Calculated properties

Formula & Symmetry & System & Theory & Remark & Result \\
\hline
LiNbO3-type lithium tantalate & - & Ta-site Mo, atoms exchanged with reservoirs of the pure elements & rev-vdW-DF2 with HSE06 band edges & not checked against measurements & defect formation energy with E_F halfway between the VBM and CBM 3.04 eV; q minimizing the formation energy E_f(q) at E_F = E_g/2 above the VBM 1 e \\
gaseous CrOCl2 & - & name: dichlorooxochromium & CCSD(T)//ωB97X-D3(BJ) & not checked against measurements & ionisation energy (vertical) 10.79 eV; EA_vert 2.27 eV; electron affinity (adiabatic) 2.77 eV; vertical detachment energy (VDE) of the anion 3.27 eV \\
amorphous Hf2Si2O5N2 & - & reaction Si-N + HF → Si-F + H-N of one molecule with one Si-N bond, at one 1.71 Å bond picked for a low transition state, with the attacked Si bonded to 1 O and 3 N, and the leaving N to 1 Si and 2 Hf at angles of 122° and 130° to the bond & PBE0-D3(BJ) on r2SCAN+rVV10 geometries & a learned potential made the glass & calculated E_g(Γ) before the molecule arrives 4.85 eV \\
bare a-InGaZnO₄ & - & surface Zn atom (bonded to 3 O, and to O of the adsorbate; 1.8 Å below the adsorbate-free surface's top heavy atom) beside intact adsorbed Mo(CO)6, adsorption density 0.86 nm⁻² & r2SCAN on r2SCAN+rVV10 geometries & one small patch, and a learned potential made the glass & Bader atomic charge q(Zn) in the electronic ground state 1.30 e; Bader atomic charge q(Zn) in the core-hole final state, hole charge counted 1.89 e \\
alpha-alumina & #167 & complex of an O vacancy and H at an interstitial site, charge -1, C1 symmetry, local vibrational mode: the 3rd highest of 3 & PBEsol at r2SCAN's lattice & - & harmonic vibrational frequency 941 cm⁻¹ \\
aqueous [Zn(S2O3)(H2O)5] & - & octahedral, singlet, ligand bound by 1 S; ligand, in any protonation state: thiosulfate & ωB97M-V/SMD//B3LYP-D4 with no outer waters & - & WBI(Zn–S_ligand) 0.26; smallest Zn–O(water) Wiberg bond index (WBI) 0.09; largest Wiberg index between zinc and any aqua ligand 0.10 \\
monoclinic (P21/c) ZrO2 with Ga on 12.5% of the cation sites and compensating vacancies on 3.12% of the O sites & - & clamped to the polar phase's (001) plane at -2% biaxial strain, in its own lowest orientation, one quasi-random Zr28Ga4O62 cell & GGA-PBEsol & not checked against measurements & orientationally averaged static dielectric constant, clamped cell 19.8; static permittivity normal to the film at fixed strain, with its long axis along the film's normal and its twofold axis in the film's plane 17.4; tr(ε_∞)/3 5.23; smallest eigenvalue of the static ε_r tensor at zero strain change 17.1; intermediate principal static κ at fixed strain 20.5; highest principal component of the static clamped-strain permittivity 21.8 \\
the gas-phase dissociation GeCl(OH)2 → Ge(OH)2 + Cl & - & - & PBE0-D3(BJ)//ωB97X-D3(BJ) & not checked against measurements & bond strength (BDE, 0 K) 1.97 eV \\
the reactant complex of the gas-phase ligand exchange ZrCl4 + SiH(CH3)3 → ZrHCl3 + SiCl(CH3)3 & - & singlet & ωB97X-D3(BJ) & - & distance between the Zr and Cl atoms whose bond is broken in the reaction 2.34 Å; Zr-Cl Mayer bond order (bond broken by the reaction) 1.06; distance between the Si and H atoms whose bond is broken in the reaction 1.51 Å; Si-H Mayer bond order (bond broken by the reaction) 0.69; Zr–H distance (bond formed in the reaction) 2.14 Å; zirconium-hydrogen bond order from Mayer analysis for the bond that the reaction forms 0.21 \\
clean Si(001)-(2×1) & - & reaction Ga (second layer) + Si (top layer) → Ga (top layer) + Si (second layer) (direct exchange between the top two layers; the two bonded atoms swap places directly, with no adatom or vacancy to help), in-plane supercell area 2.36 nm² & RPBE//r2SCAN+rVV10 & not checked against measurements; a bare dimer is flat rather than buckled in some state & E_rxn -0.57 eV; reaction energy into the product at the optimal site identified -0.64 eV \\
monoclinic hafnium oxide & #14 & Ti at an interstitial site, spin state with total moment 1 μB for defect charge -1 and 0 μB for defect charge -2 & HISS & such values missed their lab check & vertical electron photoionization energy of the defect in charge state -2 1.00 eV \\
bare Cu(111) & - & reaction C2H5S* + H2O → EtSH + OH* at a full inhibitor layer of ethanethiol (bound by EtSH → C2H5S* + ½ H2; 6.1 per nm²), 1.48 nm² cell, gas at 10 Pa & transition-state theory on rev-vdW-DF2//r2SCAN+rVV10 & r2SCAN+rVV10 missed its lab check on layers' densities and losses & activation energy from the local Arrhenius slope for gaseous product desorption at 250 °C 0.72 eV; log10 k_des (k_des in s⁻¹) for the gaseous product at 250 °C 10.5 \\
single Pb atom on freestanding pristine hexagonal bilayer SiO₂ & - & as adsorbed & r2SCAN+rVV10 & this method missed its lab check & atom-to-midplane distance of the sheet 4.96 Å \\
clean Cu₂O(111) with adsorbed MoOCl₄ & - & coverage 0.81 per nm², reacted: split into MoOCl3 (on Cu and O) and Cl (on Cu), 1 Mo-Cl bond opened & HSE06-D3//r2SCAN+rVV10 & not checked against measurements; the surface is metastable, as it has a lower form; other products may be lower & E_ads for reactive adsorption from the gas phase (negative if exothermic) -5.05 eV \\
pseudomorphic Mg/Ti(0001) & - & 1 ML coverage & r2SCAN+rVV10 & the slab's magnetism may be an artefact & electronic work function (EWF) 4.38 eV; d_min(first layer–Ti_sub) 3.11 Å; magnitude of the Hirshfeld spin population N↑ − N↓ per atom in the top layer 0.14 Bohr magnetons \\
an isolated pair of neutral V and Pd atoms & - & lowest electronic state found, classical scattering by the repulsive part of the potential, by centre-of-mass energy & scalar-relativistic PBE0 & not checked against measurements & diffusion cross-section Q⁽¹⁾ at E = 100 eV 3.79 Å²; diffusion cross-section Q⁽¹⁾ at E = 300 eV 2.42 Å²; diffusion cross-section Q⁽¹⁾ at E = 1000 eV 1.37 Å²; diffusion cross-section Q⁽¹⁾ at E = 3000 eV 0.712 Å² \\